Simulation summary

crystal & space group & system & theory & remark & quadrupole coupling eQVzz/h of ⁷⁵As [MHz] & net spin on the atom (in its Voronoi cell) [electrons] \\
\hline
zinc-blende GaAs & F-43m & pair made of a vacant As site and B replacing Ga, charge 0, spin 1/2, about Cs symmetry, nucleus: As with 4 Ga at 2.44 to 2.50 Å, 6.59 Å from the atom with the most spin, mean of 2 alike & r²SCAN on HSE06 geometries & this charge is never the stable one & -23.7 & 0.007 \\